Simulation summary

vdW-DF gives a Te dopant on a Se site (site 3 of 5) in Cd3Hg3SSe5 (space group P3m1, no. 156) (substituted fraction x = 1/15) (remark: doubtful: it includes the strain energy of another functional's geometry) a ΔE_sub of 0.5 eV.
SevenNet-0 (machine-learned potential) gives an In dopant on a Si site (site 3 of 9) in ordered Ge0.1Si0.9 (space group Cm, no. 8) (substituted fraction x = 1/27) a ΔE_sub of 0.6 eV.
PET-OMat-S (machine-learned potential) gives a Pb dopant on a Li site (6-fold site) in Li3N (space group P6/mmm, no. 191) (substituted fraction x = 1/24) a ΔE_sub of 1.9 eV.
r2SCAN gives a Ga dopant on a Ge site (next to 5 Ge and 5 W) in WGeSi (space group Amm2, no. 38) (substituted fraction x = 1/8) a ΔE_sub of -0.4 eV.
r2SCAN gives a Cl dopant on a P site in NbAsP (space group C2/m, no. 12) (substituted fraction x = 1/12) (remark: doubtful: it includes the strain energy of another functional's geometry) a ΔE_sub of 0.5 eV.
PBE predicts that an As dopant on a Si site (next to 1 Mo, 5 Si and 4 W) in ordered W0.75Mo0.25Si2 (space group Cmmm, no. 65) (substituted fraction x = 1/24) has a ΔE_sub of 1.2 eV.
AM05 gives N substituting for O in rock-salt LaO (space group Fm-3m) (1 in 16) (remark: doubtful: it includes the strain energy of another functional's geometry) a ΔE_sub of 2.5 eV.
SevenNet-0 (machine-learned potential) predicts that a C dopant on a N site (site 4 of 4) in Sn3N4 (space group P31c, no. 159) (substituted fraction x = 1/16) has a ΔE_sub of 2.5 eV.
PBE gives a S dopant on a N site (next to 4 Ge) in ordered Ge2.5Si0.5N4 (space group R-3m, no. 166) (substituted fraction x = 1/16) (remark: doubtful) a ΔE_sub of 3.1 eV.
PBE+D3(BJ) predicts that a Cl dopant on a Te site (3-fold site) in PtPdTe2S2 (space group Pm, no. 6) (substituted fraction x = 1/8) has a ΔE_sub of 0.1 eV.
r2SCAN+rVV10 gives Sr substituting for Ba in ThCr2Si2-type BaPd2As2 (space group I4/mmm) (1 in 5) (remark: doubtful: it includes the strain energy of another functional's geometry) a ΔE_sub of 0.0 eV.
r2SCAN+D3(BJ) gives Cl substituting for Se in K2Se (space group I4/mmm) (under +1.5% of biaxial strain in the (001) plane, 1 in 8) (remark: doubtful: it includes the strain energy of another functional's geometry) a ΔE_sub of 0.3 eV.
MACE-MPA-0 (machine-learned potential) predicts that a Mg dopant on a Cd site (site 3 of 6) in ordered CdS0.5Se0.5 (space group P3m1, no. 156) (substituted fraction x = 1/18) has a ΔE_sub of -1.4 eV.
MACE-MPA-0 (machine-learned potential) gives a N dopant on an O site (site 2 of 3) in Al2O3 (space group R3m, no. 160) (substituted fraction x = 1/21) (remark: doubtful) a ΔE_sub of 4.9 eV.
MACE-MPA-0+D3(BJ) (machine-learned potential) gives a Li dopant on a Mg site (site 1 of 2) in MgZn2O3 (space group P3m1, no. 156) (substituted fraction x = 1/6) a ΔE_sub of 2.3 eV.
PET-MAD-S 1.6 (machine-learned potential) predicts that P substituting for C (next to 3 Hf and 3 Zr) in Hf2ZrC3 (space group P-3m1) (1 in 12) has a ΔE_sub of 0.1 eV.
PBEsol gives a Zn dopant on a Co site in CoNiSi4 (space group Pmmn, no. 59) (substituted fraction x = 1/4) a ΔE_sub of 3.6 eV.
PBEsol gives a Ge dopant on an Al site (site 2 of 4) in GaAl2N3 (space group Cm, no. 8) (substituted fraction x = 1/8) (remark: doubtful: it includes the strain energy of another functional's geometry) a ΔE_sub of 4.5 eV.
PBE+D3(BJ) predicts that a P dopant on a Se site (next to 3 Ga) in ordered In0.75Ga0.25Te0.5Se0.5 (space group P3m1, no. 156) (substituted fraction x = 1/8) has a ΔE_sub of 1.2 eV.
PBE gives an As dopant on a S site (next to 1 Cd and 3 Hg) in ordered Cd0.5Hg0.5S (space group R3m, no. 160) (substituted fraction x = 1/14) a ΔE_sub of 1.5 eV.
r2SCAN predicts that a Fe dopant on a Ru site in B20 RuSi (substituted fraction x = 1/32) has a ΔE_sub of 1.0 eV.
MACE-MPA-0 (machine-learned potential) gives a Br dopant on a S site in a sheet of GeS (substituted fraction x = 1/16) a ΔE_sub of 0.2 eV.
r2SCAN predicts that Zr substituting for Hf (site 2 of 4) in Hf4TiC2N3 (space group Cm) (1 in 12) has a ΔE_sub of 0.2 eV.
LDA predicts that Ta substituting for W (next to 4 Se, 2 Te and 2 W) in W3MoSe4Te4 (space group Pm) (1 in 6) (remark: doubtful: it includes the strain energy of another functional's geometry) has a ΔE_sub of -0.7 eV.